Computed values

Calculations on Ti3W4 (Fmmm) (-1.6% uniaxial strain along [001]) with PBE yield an a-axis length of 3.185 Å, a unit cell dimension b of 4.575 Å, a unit-cell edge length c of 31.30 Å, a D_calc of 12.80 g/cm³, an average nearest-neighbor distance of 2.712 Å and a shortest Ti–neighbor distance in the first coordination shell of 2.712 Å.